First-principles data

We ran r2SCAN on hydrogen interstitial (H_i) in a-In-Sn-Zn-O with In:Sn:Zn = 1:1:1 (mean over O sites bonded to 1 In + 2 Sn) (remark: a learned potential made the glass; not checked against measurements) and found that its relative site energy versus the average O site (q = +1) is 0.13 eV. When hydrogen interstitial (H_i) in a-In-Sn-Zn-O with In:Sn:Zn = 3:1:2 (mean over O sites bonded to 1 In + 2 Sn) is calculated with r2SCAN (remark: a learned potential made the glass; not checked against measurements), the relative site energy versus the average O site (q = +1) is 0.04 eV.